{"compound": "GaAlBAs3", "space_group": "P3m1", "method": "SevenNet-0 (machine-learned potential)", "elastic constant C44 [GPa]": 29.55, "Poisson's ratio (Hill average)": 0.303, "Vickers hardness (empirical estimate) [GPa]": 4.906, "longitudinal speed of sound in a polycrystal [km/s]": 5.005, "transverse speed of sound in a polycrystal [km/s]": 2.658, "elastic Debye temperature [K]": 325.8}